Computed values

At the DFT-PBEsol level, Fe3Ga (Immm) shows a lowest zone-centre optic mode frequency (negative when imaginary) of 138.7 1/cm. At the DFT-PBEsol level, ordered In₀.₆Ga₀.₄As₀.₂P₀.₈ (Imm2) shows a lowest zone-centre optic mode frequency (negative when imaginary) of 44.66 1/cm, a directionally averaged lattice thermal conductivity κL at room temperature of 17.77 W/(m·K) and a Tr(κL)/3 at room temperature with zero isotopic mass variance of 18.00 W/(m·K). At the DFT-PBEsol level, Cd₂OTe (I4̄2d) shows a lowest zone-centre optic mode frequency (negative when imaginary) of 39.19 1/cm. According to LDA+U, Ba₂AgO₂F (R3̄m) has a lowest zone-centre optic mode frequency (negative when imaginary) of 48.72 1/cm. According to DFT-PBEsol, KSmSe₂ (R3̄m) has a lowest zone-centre optic mode frequency (negative when imaginary) of 95.33 1/cm. According to rVV10, FeC₂N₂S₂ (C2/m) (uniaxial [100] strain of -1.5%) (remark: not the ground state) has a lowest zone-centre optic mode frequency (negative when imaginary) of 110.0 1/cm. At the r²SCAN+D3(BJ) level, SrO₂ (Cmcm) (+2.25% strain along [001], no Poisson relaxation) shows a lowest zone-centre optic mode frequency (negative when imaginary) of 84.23 1/cm, a mean clamped-ion dielectric constant of 2.672 and a long-wavelength refractive index n∞ averaged over polarisation directions of 1.635. According to DFT-PBEsol, LuYInGa (P4mm) has a lowest zone-centre optic mode frequency (negative when imaginary) of 85.98 1/cm.